formula	space group	method	average nearest-neighbor distance at the 12-coordinate Cd site [Å]
Pd5Cd	C2/m	r2SCAN meta-GGA	2.804